Simulation summary

Task: estimate the DFT (r2SCAN) result for C<sub>12</sub>H<sub>14</sub>MoO<sub>3</sub>Si (space group P-1, no. 2).
Answer: r2SCAN band gap without spin-orbit coupling 3.04 eV

Task: estimate the DFT (r2SCAN) result for Pd(NH<sub>3</sub>)<sub>4</sub>Cl<sub>2</sub>·4NH<sub>3</sub> (space group P2<sub>1</sub>/c, no. 14).
Answer: r2SCAN band gap without spin-orbit coupling 3.73 eV